First-principles data

According to r²SCAN, a vanadium-for-Al substitution in CuAu-ordered Ga₀.₅Al₀.₅As (ordered alloy) has a d_min(V–As), q = 0 of 2.47 Å, a distance of the V atom from the lattice site, charge 0 of 0.02 Å, a d_min(V–As), q = -1 of 2.49 Å and a distance of the V atom from the lattice site, charge -1 of 0.13 Å.